First-principles data

| compound | symmetry | case | method | remark | result |
|---|---|---|---|---|---|
| amorphous In-Ga-Zn oxide (In:Ga:Zn = 2:1:2) | - | In atom (bonded to 4 O; 3.49 Å from the defect) at an O vacancy (charge 0; the missing O was bonded to 1 In, 1 Ga and 1 Zn; nearest metals Ga at 1.6 Å, Zn at 1.6 Å, In at 2.0 Å, In at 3.5 Å and Ga at 3.6 Å) | r²SCAN | such values missed their lab check, which had only other elements; a learned potential made the glass | quadrupole coupling constant C_Q of ¹¹⁵In 321 MHz; ηQ 0.07 |
| gaseous PFBr2 | - | name: dibromofluorophosphine | r2SCAN-D4//ωB97X-D3(BJ) | this method's mean absolute error is over its lab check's limit | vertical ionization energy 10.03 eV |
| reaction Al(C2H5)3* → Al(C2H5)2* + C2H5* on Al-terminated RuAl(100) precovered with 4.7 C2H5 per nm² | - | 1.07 nm² cell | rev-vdW-DF2 | this method missed its lab check on clean surfaces' barriers; the barrier may be too high, as the path starts above the reactants' lowest state; the layer rearranges into a higher form than its reference, and a lower one may exist; it binds differently on the clean surface | ΔEa,app (covered − clean), with gas-phase reference states 1.80 eV |
| ZrSiO4 | I41/amd | interstitial H, charge +1 | r²SCAN | - | Bader charge on a single O atom at 1.0 Å from the defect centre -1.48 e; Bader charge on a single O atom at 1.9 Å from the defect centre -1.50 e; Bader charge on a single Si atom at 2.2 Å from the defect centre 3.18 e; Bader charge on a single O atom at 2.3 Å from the defect centre -1.49 e; mean Bader charge on 2 O atoms at 2.4 Å from the defect centre -1.49 e; Bader charge on a single O atom at 2.5 Å from the defect centre -1.49 e |